Compound	Space group	Theory	Result
ferrite (Fe)	-	r2SCAN, harmonic	ω_min at cell-doubling q-points (r2SCAN, negative if imaginary) 156 cm-1; frequency of the most unstable phonon mode from r2SCAN (negative, or 0 if all modes are stable) 0 cm-1; maximum phonon energy ħω_max (r²SCAN) 295 cm-1; mode-averaged phonon frequency ω_avg from the r2SCAN meta-GGA 213 cm-1; upper-to-lower edge frequency ratio of the lowest phonon band gap (r2SCAN, 1 if no gap) 1; E_ZPE (r2SCAN) 39.5 meV/atom
BaNi5Ge3	Cmcm	r²SCAN	volume 15.5 Å³ per atom